Calculated properties

At the r2SCAN level, Ca₅P₉ (calcium phosphide) in Fdd2, #43 shows a calculated density of 2.61 g cm⁻³.
At the r2SCAN level, Ni4Pt7 in P-1 shows an electronic density of states at the Fermi level N(EF) of 0.83 per eV per atom.
At the r²SCAN+U level, KCr₂SnO₈ (potassium chromium tin oxide) in P1, #1 shows a number of electrons in occupied 5p states per Sn atom of 0.8, a normalized first moment of the occupied Sn 5p projected density of states about the VBM of -6.16 eV, a number of electrons in occupied 2p states per O atom of 4.8 and a normalized first moment of the occupied O 2p projected density of states about the VBM of -4.10 eV.
According to r²SCAN+U, Rb₂VO₃ (rubidium vanadium oxide) in Cmcm, #63 has a shortest V–O bond length of 1.71 Å and a shortest Rb–O bond length of 2.86 Å.